Task: estimate the HSE06 hybrid DFT result for Ac2CdTe4 [Fd-3m].
Answer: calculated band gap 0.8 eV

Q: What does HSE06 hybrid DFT give for NaFe2O2N [P2_1]?
A: The calculated band gap is 3.1 eV.

Q: What does DD-r²SCANH with spin-orbit coupling give for SrPbHf2O6 [R3]?
A: The calculated band gap is 4.8 eV.

Q: What does HSE06 hybrid DFT give for AgAuS [C2/m]?
A: The calculated band gap is 1.7 eV.

Q: What does r²SCAN+rVV10 give for Cs2AgBSe4 [P-1]?
A: The calculated band gap is 1.9 eV.

Task: estimate the HSE06 hybrid DFT result for CuAl2Se3Br [Cm].
Answer: calculated band gap 2.5 eV

Q: What does r²SCAN+rVV10 give for Sr2MnOsO6 [P4/mnc]?
A: The calculated band gap is 0.0 eV.

Task: estimate the r2SCAN meta-GGA result for RbAgPO4 [P2/c].
Answer: calculated band gap 0.6 eV

Task: estimate the HSE06 hybrid DFT result for Cs2GeI6 [Fm-3m].
Answer: calculated band gap 0.6 eV

Q: What does DFT (PBE) give for Ba2LaBiO6 [C2/m]?
A: The calculated band gap is 1.9 eV.
When Ba2LaBiO6 (C2/m) is measured, the optical gap is 1.77 eV (monoclinic double perovskite, powder, diffuse reflectance).

Task: estimate the HSE06 hybrid DFT result for La2SnTe3 [P2_1/m].
Answer: calculated band gap 0.2 eV

Task: estimate the HSE06+D3 result for LaHBr2 [P6_3/mmc].
Answer: calculated band gap 4.8 eV